PBE+D3(BJ) gives Se substituting for I in CdHgBr2I2 (space group P-4m2) (1 in 8) a unit-cell edge length a of 4.287 angstrom, a lattice constant c of 11.74 angstrom, an average of the 2 shortest interatomic distances from the doping site of 2.613 angstrom and a ΔV$_{atom}$/V$_{atom}$ of -1.826 %.